Calculated properties

With r2SCAN + SOC + Boltzmann transport with a constant mean free path, we obtain for orthorhombic LuNiC₂ in Amm2 (r2SCAN-relaxed structure, a < b < c) (remark: the same calculation in r2SCAN missed its lab check; the lattice has imaginary phonons at 295 K in one or more functionals; so anisotropic that a polycrystal's value can lie far from the mean) an apparent carrier density from the size of the mean Hall coefficient at 295 K of 0.805 ×10²² cm⁻³ and a Hall mobility at 295 K per nm of mean free path of 3.69 cm²/(V s).
With LAK + Boltzmann transport with a constant mean free path, we obtain for orthorhombic iridium monosilicide (crystal structure from r2SCAN, cell edges b, a, c in order of increasing length) (remark: the same calculation in r2SCAN missed its lab check; the lattice has imaginary phonons at 295 K in one or more functionals; so anisotropic that a polycrystal's value can lie far from the mean) an apparent carrier density from the size of the mean Hall coefficient at 295 K of 1.42 ×10²² cm⁻³ and a Hall mobility at 295 K per nm of mean free path of 2.54 cm²/(V s).
Calculations on tetragonal Y₅Al₃C₄ in P4/mbm (r2SCAN-relaxed structure) with r2SCAN + SOC + Boltzmann transport with a constant mean free path (remark: the same calculation in r2SCAN missed its lab check) yield an apparent carrier density from the size of the mean Hall coefficient at 295 K of 0.815 ×10²² cm⁻³ and a Hall mobility at 295 K per nm of mean free path of 2.39 cm²/(V s).
With r2SCAN + SOC + Boltzmann transport with a constant mean free path, we obtain for tetragonal WBe₁₂ in I4/mmm (r2SCAN-relaxed structure) (remark: the same calculation in r2SCAN missed its lab check) an apparent carrier density from the size of the mean Hall coefficient at 295 K of 7.57 ×10²² cm⁻³ and a Hall mobility at 295 K per nm of mean free path of 0.335 cm²/(V s).
Calculations on D022 Al3Hf in I4/mmm (r2SCAN structure) with HSE06 + Boltzmann transport with a constant mean free path (remark: the same calculation in r2SCAN missed its lab check) yield an apparent carrier density from the size of the mean Hall coefficient at 295 K of 2.62 ×10²² cm⁻³ and a Hall mobility at 295 K per nm of mean free path of 1.55 cm²/(V s).
Calculations on Lu2MgGe2 in P4/mbm (r2SCAN structure) with LAK + Boltzmann transport with a constant mean free path (remark: the same calculation in r2SCAN missed its lab check) yield an apparent carrier density from the size of the mean Hall coefficient at 295 K of 1.76 ×10²² cm⁻³ and a Hall mobility at 295 K per nm of mean free path of 1.11 cm²/(V s).
Calculations on orthorhombic TaPt₃ in Pmmn (r2SCAN-optimized geometry with lattice parameters a < c < b) with HSE06 + Boltzmann transport with a constant mean free path (remark: the same calculation in r2SCAN missed its lab check; so anisotropic that a polycrystal's value can lie far from the mean) yield an apparent carrier density from the size of the mean Hall coefficient at 295 K of 3.17 ×10²² cm⁻³ and a Hall mobility at 295 K per nm of mean free path of 1.17 cm²/(V s).
With PBEsol + Boltzmann transport with a constant mean free path, we obtain for AlB2-type HfB2 in P6/mmm (r2SCAN structure) (remark: the same calculation in r2SCAN missed its lab check) an apparent carrier density from the size of the mean Hall coefficient at 295 K of 0.408 ×10²² cm⁻³ and a Hall mobility at 295 K per nm of mean free path of 6.93 cm²/(V s).
Calculations on orthorhombic perovskite SrNbO₃ (r2SCAN-optimized geometry with lattice parameters a < c < b) with r2SCAN + SOC + Boltzmann transport with a constant mean free path (remark: the same calculation in r2SCAN missed its lab check) yield an apparent carrier density from the size of the mean Hall coefficient at 295 K of 2.00 ×10²² cm⁻³ and a Hall mobility at 295 K per nm of mean free path of 2.09 cm²/(V s).
With r2SCAN + Boltzmann transport with a constant mean free path, we obtain for tetragonal HfCuGe₂ in P4/nmm (r2SCAN-relaxed structure) (remark: this method missed its lab check) an apparent carrier density from the size of the mean Hall coefficient at 295 K of 1.40 ×10²² cm⁻³ and a Hall mobility at 295 K per nm of mean free path of 3.25 cm²/(V s).
With r2SCAN + SOC + Boltzmann transport with a constant mean free path, we obtain for tetragonal YRu₂Si₂ in I4/mmm (r2SCAN-relaxed structure) (remark: the same calculation in r2SCAN missed its lab check) an apparent carrier density from the size of the mean Hall coefficient at 295 K of 3.61 ×10²² cm⁻³ and a Hall mobility at 295 K per nm of mean free path of 1.29 cm²/(V s).
Calculations on trigonal copper(I) phosphide (Cu₃P) in P-3m1 (r2SCAN-relaxed structure) with r2SCAN + Boltzmann transport with a constant mean free path (remark: this method missed its lab check; the lattice has imaginary phonons at 295 K in one or more functionals) yield an apparent carrier density from the size of the mean Hall coefficient at 295 K of 3.86 ×10²² cm⁻³ and a Hall mobility at 295 K per nm of mean free path of 1.18 cm²/(V s).